At the HSE06 on r2SCAN geometries level, Sc-doped GaN (P63mc, 6.25% of Ga sites substituted, 2.7×10²¹ cm⁻³) (periodic array of neutral dopants, at the undoped r2SCAN lattice, no spin-orbit coupling) (remark: this method missed its lab check) shows a calculated Eg(doped) − Eg(undoped), taken between host-like band edges of 0.198 eV.
According to PBEsol on HSE06 geometries, In(Sn) in rutile tin dioxide (P4_2/mnm, no. 136) (charge +1, spin 1, about C2v symmetry, nucleus: In with 6 O at 2.06 to 2.31 Å, part of the defect, 2.3 Å from the atom with the most spin) (remark: not a gapped ground state in this method) has an indium-115 quadrupole coupling constant eQV_zz/h of 187 MHz and a local spin population from Voronoi analysis of -0.007 electrons.